Q: What does PET-OMat-S (machine-learned potential) give for KTlO2 [#227]?
A: The Voigt–Reuss–Hill shear modulus is 6.97 GPa, the polycrystalline Young's modulus (Hill) is 19.86 GPa, the elastic tensor component C11 is 44.92 GPa, the elastic tensor component C12 is 42.92 GPa and the elastic tensor component C44 is 18.72 GPa.

Task: estimate the PET-MAD-S 1.6 (machine-learned potential) result for MoRh9 [P-6m2].
Answer: Voigt–Reuss–Hill shear modulus 106.8 GPa, polycrystalline Young's modulus (Hill) 279.9 GPa, elastic tensor component C11 400.7 GPa, elastic tensor component C12 159.1 GPa, elastic tensor component C13 161.6 GPa and elastic tensor component C33 448.6 GPa